First-principles data

vitreous ZnSnO3, reaction Zn-O + H2O → Zn-OH + H-O of one molecule with one Zn-O bond, 2.01 Å reactive Zn–O bond, one picked for a low TS, attacked Zn: 4 O neighbours, leaving-group O: 2 Sn and 1 Zn neighbours at 98° and 132° to the bond, product state by r²SCAN+rVV10 (remark: a learned potential made the glass; other bonds change too) → Zn–O distance for the scissile bond (attacked to departing atom) 3.69 Å, separation between the Zn under attack and the incoming molecule's O 1.97 Å, O–H distance (O from the molecule, H the transferred atom) 3.14 Å, distance between the leaving-group oxygen and the transferring hydrogen 0.98 Å